First-principles data

When a Ga_Ge center in hexagonal GeSi2 (P6_3/mmc) (1/12 substitution) is calculated with AM05 (remark: doubtful: it includes the strain energy of another functional's geometry), the energy of substitution is 0.21 eV.
We ran r²SCAN on Pb substituting for Cu (site 1 of 2) in Cu3SbS4 (Pmn21) (1 in 12) and found that its energy of substitution is 0.44 eV.